Computed values

K3Sc3UTe8 (R-3m, no. 166) was studied in r2SCAN+rVV10, where its average QTAIM charge of K equals 0.79 e, its average QTAIM charge of Sc equals 1.71 e, its average QTAIM charge of U equals 1.76 e and its average QTAIM charge of Te equals -1.16 e.
Within r2SCAN meta-GGA, Ag5TeSe4 (P-1) is found to have an average QTAIM charge of Ag of 0.29 e, an average QTAIM charge of Te of 0.62 e and an average QTAIM charge of Se of -0.52 e.
Within r2SCAN meta-GGA, K2Be2SnF8 (R-3m, no. 166) is found to have an average QTAIM charge of K of 0.90 e, an average QTAIM charge of Be of 1.78 e, an average QTAIM charge of Sn of 1.69 e and an average QTAIM charge of F of -0.88 e.
Within r2SCAN+rVV10, Ag4SbTe2 (C2) is found to have an average QTAIM charge of Ag of 0.11 e, an average QTAIM charge of Sb of 0.07 e and an average QTAIM charge of Te of -0.25 e.
Within r2SCAN meta-GGA, Sc2Mn4Ga3C3 (C2/c) is found to have an average QTAIM charge of Sc of 1.62 e, an average QTAIM charge of Mn of 0.77 e, an average QTAIM charge of Ga of -0.58 e and an average QTAIM charge of C of -1.54 e.
CaRh3O6 (P21/m, no. 11) was studied in r2SCAN meta-GGA, where its average QTAIM charge of Ca equals 1.60 e, its average QTAIM charge of Rh equals 1.41 e and its average QTAIM charge of O equals -0.97 e.
Within r2SCAN+rVV10, LaAmBr4 (C2/c) is found to have an average QTAIM charge of La of 1.47 e, an average QTAIM charge of Am of 1.49 e and an average QTAIM charge of Br of -0.74 e.
Sc4GeTe2Se (P2/m) was studied in r2SCAN meta-GGA, where its average QTAIM charge of Sc equals 1.58 e, its average QTAIM charge of Ge equals -2.05 e, its average QTAIM charge of Te equals -1.35 e and its average QTAIM charge of Se equals -1.56 e.
Within r2SCAN+U, Mg30CoAlO32 (P4/mmm, no. 123) is found to have an average QTAIM charge of Mg of 1.74 e, an average QTAIM charge of Co of 0.69 e, an average QTAIM charge of Al of 2.58 e and an average QTAIM charge of O of -1.74 e.
Within r2SCAN meta-GGA, ScCuBeP2 (P3m1, no. 156) is found to have an average QTAIM charge of Sc of 1.68 e, an average QTAIM charge of Cu of 0.22 e, an average QTAIM charge of Be of 1.61 e and an average QTAIM charge of P of -1.76 e.
CuMnTeSe (R3m, no. 160) was studied in r2SCAN+rVV10, where its average QTAIM charge of Cu equals 0.29 e, its average QTAIM charge of Mn equals 1.08 e, its average QTAIM charge of Te equals -0.38 e and its average QTAIM charge of Se equals -0.98 e.
Within r2SCAN meta-GGA, SrCu4Al4 (I4/m, no. 87) is found to have an average QTAIM charge of Sr of 1.44 e, an average QTAIM charge of Cu of -1.69 e and an average QTAIM charge of Al of 1.33 e.
Within r2SCAN meta-GGA, BaSrAg3 (Cmcm) is found to have an average QTAIM charge of Ba of 1.27 e, an average QTAIM charge of Sr of 1.29 e and an average QTAIM charge of Ag of -0.85 e.
Within r2SCAN meta-GGA, Ca2(SO3)(SO4) (P-1, no. 2) is found to have an average QTAIM charge of Ca of 1.68 e, an average QTAIM charge of S of 3.35 e and an average QTAIM charge of O of -1.44 e.
Nb4Zn (C2/m, no. 12) was studied in r2SCAN meta-GGA, where its average QTAIM charge of Nb equals 0.12 e and its average QTAIM charge of Zn equals -0.49 e.
Within r2SCAN+rVV10, C4H8AsOPS2 (P-1, no. 2) is found to have an average QTAIM charge of C of -0.37 e, an average QTAIM charge of H of 0.07 e, an average QTAIM charge of As of 0.68 e, an average QTAIM charge of P of 2.44 e, an average QTAIM charge of O of -1.50 e and an average QTAIM charge of S of -0.35 e.